First-principles data

r2SCAN meta-GGA predicts that Al8N7As in Fmm2 has an enthalpy of formation of -1.35 eV/atom. DFT (PBEsol) predicts that HfCo2NiGe2 in P-4m2 has an enthalpy of formation of -0.18 eV/atom. r2SCAN meta-GGA predicts that PbHgSe2 in C2/m has an enthalpy of formation of -0.37 eV/atom. WC gives Zr3TiS8 in P-43m (remark: doubtful: it includes the strain energy of another functional's geometry) an enthalpy of formation of -1.36 eV/atom. optB86b-vdW predicts that Ag2ScAlO4 in P2/m has an enthalpy of formation of -2.28 eV/atom. DFT (PBEsol) predicts that Al3PAs2 in P-3m1 has an enthalpy of formation of -0.28 eV/atom. r2SCAN meta-GGA predicts that ScTlSe2O8 in P-3m1 has an enthalpy of formation of -1.46 eV/atom. PET-OMat-S (machine-learned potential) gives LuCu3P2 in P-3m1 an enthalpy of formation of -0.52 eV/atom. r2SCAN+rVV10 gives W3Sn in Pm-3n an enthalpy of formation of 0.36 eV/atom. SevenNet-0 (machine-learned potential) predicts that Y4Ni4Ga in C2/m has an enthalpy of formation of -0.52 eV/atom. DFT (PBEsol) predicts that LaCu2Si in Cmcm has an enthalpy of formation of -0.38 eV/atom. DFT-LDA predicts that W6InSn in Pm-3 (remark: doubtful: it includes the strain energy of another functional's geometry) has an enthalpy of formation of 0.35 eV/atom.